DFT results

monoclinic MoNdBO6 in P2_1/c by BSE on r2SCAN => O K-edge linear dichroism 2.84 Mb, BSE core-exciton binding energy of the first O K-edge peak -0.9 eV
CuGaSnSe4 in I-4 by r2SCAN => calculated E_P at the smallest direct gap 1.49 eV
monoclinic PbKBP2O8 in Cc by r2SCAN, static, by perturbation theory => static-limit second-order nonlinear coefficient d for identical polarisations at the optimum orientation 2.132 pm/V, static Kurtz–Perry coefficient d_KP 1.23 pm/V
triclinic Mo3Ca2O8 in P-1 by r2SCAN+U => shear modulus of elasticity 48 GPa, Young's modulus 129 GPa